{"formula": "ordered Sc0.25In0.5Al0.25N", "sg": "P2/m, #10", "case": "C_N defect (next to 2 Al, 3 In and 1 Sc), 1 of 16 replaced", "xc": "r²SCAN", "remark": "doubtful", "net spin magnetization integrated over the cell [Bohr magnetons]": 0.336, "largest local spin magnetic moment μ_spin [Bohr magnetons]": 0.101}
{"formula": "CuSO3", "sg": "C2/m, #12", "case": "Se_O defect (2-fold site), 1 of 18 replaced", "xc": "rVV10", "net spin magnetization integrated over the cell [Bohr magnetons]": 0.000, "largest local spin magnetic moment μ_spin [Bohr magnetons]": 0.501}
{"formula": "1T-HfS2", "sg": "P-3m1", "case": "Ru substituting for Hf, 1 in 9", "xc": "optB88-vdW", "net spin magnetization integrated over the cell [Bohr magnetons]": 2, "largest local spin magnetic moment μ_spin [Bohr magnetons]": 1.175}
{"formula": "m-hafnia", "case": "Mg_Hf defect, 12.5% Mg substitution", "xc": "rev-vdW-DF2", "net spin magnetization integrated over the cell [Bohr magnetons]": 2, "largest local spin magnetic moment μ_spin [Bohr magnetons]": 0.437}
{"formula": "GdTlS2", "sg": "R-3m, #166", "case": "neutral Tl_i defect, calculated in a cell of 28 atoms", "xc": "GGA-PBEsol", "net spin magnetization integrated over the cell [Bohr magnetons]": 48, "largest local spin magnetic moment μ_spin [Bohr magnetons]": 6.864}
{"formula": "ordered KTa0.75Nb0.25O3", "sg": "Im-3m, #229", "case": "neutral V_O defect (next to 1 Nb and 1 Ta), calculated in a cell of 40 atoms", "xc": "optB86b-vdW", "net spin magnetization integrated over the cell [Bohr magnetons]": 0.077, "largest local spin magnetic moment μ_spin [Bohr magnetons]": 0.015}
{"formula": "Ag2ZnSnS3Te", "sg": "P1, #1", "case": "Bi_Te defect, 1 of 5 replaced", "xc": "MGGAC", "net spin magnetization integrated over the cell [Bohr magnetons]": 0.998, "largest local spin magnetic moment μ_spin [Bohr magnetons]": 0.345}
{"formula": "Ba3HfFe2O9", "sg": "P-3m1, #164", "case": "neutral V_Ba defect (site 2 of 2), calculated in a cell of 30 atoms", "xc": "optPBE-vdW", "net spin magnetization integrated over the cell [Bohr magnetons]": 14, "largest local spin magnetic moment μ_spin [Bohr magnetons]": 2.985}
{"formula": "K7NbAs4", "sg": "Pmn21", "case": "neutral K vacancy (3-fold site), 24-atom cell", "xc": "r2SCAN+D3(BJ)", "net spin magnetization integrated over the cell [Bohr magnetons]": 1, "largest local spin magnetic moment μ_spin [Bohr magnetons]": 0.177}
{"formula": "W5CrN6", "sg": "P3m1, #156", "case": "neutral V_W defect (site 5 of 5), calculated in a cell of 48 atoms", "xc": "HISS", "remark": "doubtful", "net spin magnetization integrated over the cell [Bohr magnetons]": 9.007}
{"formula": "Ba2RuFeO6", "sg": "Fm-3m, #225", "case": "S_O defect, 1 of 24 replaced", "xc": "GGA-PBEsol", "remark": "not the ground state; doubtful: the cells may be in different spin or electronic states, so their differences needn't come from the stated change", "net spin magnetization integrated over the cell [Bohr magnetons]": 22.69}
{"formula": "Cu4MnSi2S7", "sg": "P1, #1", "case": "neutral V_S defect (site 2 of 4), calculated in a cell of 28 atoms", "xc": "GGA-PBEsol", "net spin magnetization integrated over the cell [Bohr magnetons]": 10, "largest local spin magnetic moment μ_spin [Bohr magnetons]": 4.152}